Computed values

Task: estimate the self-consistent HSE06 on r²SCAN+rVV10 geometries result for a tetragonal P4mm BaTiO3(001) slab between two Co-terminated CoAl(001) contacts held at the same potential (film: 17 cation layers, termination: TiO2, electrodes: CoAl (CsCl prototype) strained to the film, model: abrupt single-domain) (remark: the same calculation in HSE06 missed its lab check; carriers spilled into the film in r2SCAN+rVV10, so barriers and fields reflect a pinned band edge, not the interface; a hybrid is unreliable in the metal).
Answer: electron barrier (interface that the polarization points away from) 1.09 eV, electron barrier (interface that the polarization points toward) 0.38 eV, hole barrier (interface that the polarization points away from) 2.23 eV and hole barrier (interface that the polarization points toward) 2.94 eV

Q: What does PBEsol on r²SCAN+rVV10 geometries give for a short-circuited metal-insulator-metal stack (metal: Pt(111), insulator: wurtzite Al0.67Sc0.33N(0001)) (8 cation planes, ordered alloy with zigzag minority-cation chains, fcc Pt in-plane strained to the film, abrupt interfaces and one domain, metal atoms of the top electrode's first plane replaced by Ti, polarization pointing out of the film at the top interface) (remark: the same calculation in HSE06 missed its lab check; an electrode reconstructed)?
A: The electron barrier (interface that the polarization points away from) is 1.41 eV, the electron barrier (interface that the polarization points toward) is 0.61 eV, the hole barrier (interface that the polarization points away from) is 1.19 eV and the hole barrier (interface that the polarization points toward) is 1.99 eV.

Q: What does PBEsol on r²SCAN+rVV10 geometries give for a shorted capacitor of tetragonal (P42/nmc) Hf0.5Zr0.5O2 (100) between RuAl(110) electrodes (8 cation planes thick, ordered alloy, clamped to the polar phase's lattice, pseudocubic indices, fourfold axis in the plane along the polar phase's long axis, CsCl-type RuAl strained to fit the film, abrupt single-domain model) (remark: the same calculation in HSE06 missed its lab check)?
A: The electron barrier (mean of both interfaces) is 1.06 eV and the hole barrier (mean of both interfaces) is 3.20 eV.

Task: estimate the LDA on r²SCAN+rVV10 geometries result for (001)-oriented tetragonal P4mm PbTiO3 sandwiched between SrO-terminated SrRuO3(001) (bottom) and Ag(001) (top), with the electrodes shorted (17 cation layers ending in TiO2, cubic perovskite SrRuO3 and fcc Ag coherently strained to the film, ideal abrupt interfaces, single-domain, P ↓ spontaneously reversed from P ↑) (remark: the same calculation in HSE06 missed its lab check; the top electrode is strained by up to 5.0%; sensitive to the k-mesh; carriers spilled into the film in r2SCAN+rVV10, so barriers and fields reflect a pinned band edge, not the interface).
Answer: electron barrier (interface that the polarization points away from) 0.71 eV, electron barrier (interface that the polarization points toward) -0.32 eV, hole barrier (interface that the polarization points away from) 0.87 eV and hole barrier (interface that the polarization points toward) 1.89 eV

Q: What does r²SCAN+rVV10 give for a zero-bias junction of FE HfO2(001) (Pca2_1) with Ti-terminated TiN(111) on both sides (8 cation planes thick, rock-salt TiN strained to fit the film, abrupt single-domain model, polarization counted from cubic fluorite, with 1/2 O added and 1/2 H added for each outermost cation at its top interface, polarized toward the top interface) (remark: the same calculation in HSE06 missed its lab check)?
A: The electron barrier (interface that the polarization points away from) is 1.10 eV, the electron barrier (interface that the polarization points toward) is 1.13 eV, the hole barrier (interface that the polarization points away from) is 3.87 eV and the hole barrier (interface that the polarization points toward) is 3.84 eV.

Task: estimate the HSE06 band edges on the r²SCAN+rVV10 line-up result for a shorted capacitor of wurtzite Al0.67Sc0.33N (0001) between Nb(111) electrodes (8 cation planes thick, ordered alloy with zigzag chains of the rarer cation, bcc Nb strained to fit the film, abrupt single-domain model) (remark: this method missed its lab check; the electrode is strained by up to 5.3%).
Answer: electron barrier (interface that the polarization points away from) 1.42 eV, electron barrier (interface that the polarization points toward) 1.22 eV, hole barrier (interface that the polarization points away from) 2.77 eV and hole barrier (interface that the polarization points toward) 2.98 eV

Q: What does LDA on r²SCAN+rVV10 geometries give for (100)-oriented t-ZrO2 (P42/nmc) between two ruthenium (0001) electrodes shorted together (8 cation planes thick, clamped to the polar phase's lattice, pseudocubic indices, fourfold axis in the plane along the polar phase's long axis, hcp Ru strained to fit the film, abrupt single-domain model) (remark: the same calculation in HSE06 missed its lab check; the electrode is strained by up to 5.5%; the film's middle turned polar)?
A: The electron barrier (mean of both interfaces) is 1.22 eV and the hole barrier (mean of both interfaces) is 2.57 eV.

Q: What does PBEsol on r²SCAN+rVV10 geometries give for a ferroelectric Pca2_1 Hf0.5Zr0.5O2(001) film sandwiched between Mo(110) electrodes under short-circuit conditions (8 ML (cation planes), ordered, bcc Mo strained in-plane to the film, sharp interfaces, single domain, cubic-fluorite reference for P, top-interface terminal cations all swapped for V with 1/2 extra O each, P away from the top interface) (remark: the same calculation in HSE06 missed its lab check; sensitive to spin)?
A: The electron barrier (interface that the polarization points away from) is 1.90 eV, the electron barrier (interface that the polarization points toward) is 1.22 eV, the hole barrier (interface that the polarization points away from) is 2.16 eV and the hole barrier (interface that the polarization points toward) is 2.84 eV.

Task: estimate the PBEsol with a finer k-mesh on r²SCAN+rVV10 geometries result for a wurtzite-phase Al0.86Sc0.14N (0001) layer between two grounded Co (0001) contacts (8 cation monolayers, zigzag-chain minority-cation order, hcp Co epitaxially strained to the film, abrupt interfaces, single-domain state) (remark: the same calculation in HSE06 missed its lab check; an electrode reconstructed).
Answer: electron barrier (interface that the polarization points away from) 1.57 eV, electron barrier (interface that the polarization points toward) 1.77 eV, hole barrier (interface that the polarization points away from) 1.82 eV and hole barrier (interface that the polarization points toward) 1.62 eV

Task: estimate the r²SCAN+rVV10 result for a ferroelectric Pca2_1 ZrO2(001) film sandwiched between Mo(110) electrodes under short-circuit conditions (8 cation planes thick, bcc Mo strained to fit the film, abrupt single-domain model, polarization counted from cubic fluorite, with 1/2 F added for each outermost cation at its top interface, polarized toward the top interface) (remark: the same calculation in HSE06 missed its lab check).
Answer: electron barrier (interface that the polarization points away from) 1.41 eV, electron barrier (interface that the polarization points toward) 1.54 eV, hole barrier (interface that the polarization points away from) 2.99 eV and hole barrier (interface that the polarization points toward) 2.86 eV

Task: estimate the PBEsol on r²SCAN+rVV10 geometries result for a metal-ferroelectric-metal stack of (111)-oriented Pca2_1 Hf0.5Zr0.5O2 and Rh(111) electrodes at zero bias (6 cation planes thick, ordered alloy, fcc Rh strained to fit the film, abrupt single-domain model, polarization counted from cubic fluorite, with 1/2 F added for each outermost cation at its top interface, polarized toward the top interface) (remark: the same calculation in HSE06 missed its lab check; rough, as the potential in the film isn't linear; the film became distorted at an interface).
Answer: electron barrier (interface that the polarization points away from) 1.95 eV, electron barrier (interface that the polarization points toward) 2.19 eV, hole barrier (interface that the polarization points away from) 2.15 eV and hole barrier (interface that the polarization points toward) 1.91 eV

Q: What does PBEsol with a finer k-mesh on r²SCAN+rVV10 geometries give for a zero-bias junction of FE Hf0.5Zr0.5O2(001) (Pca2_1) with O-terminated IrO2(100) on both sides (8 cation planes thick, ordered alloy, rutile IrO2 strained to fit the film, abrupt single-domain model, polarization counted from cubic fluorite, with 1/2 O removed for each outermost cation at its top interface, polarized away from the top interface) (remark: the same calculation in HSE06 missed its lab check)?
A: The electron barrier (interface that the polarization points away from) is 2.01 eV, the electron barrier (interface that the polarization points toward) is 1.09 eV, the hole barrier (interface that the polarization points away from) is 2.01 eV and the hole barrier (interface that the polarization points toward) is 2.93 eV.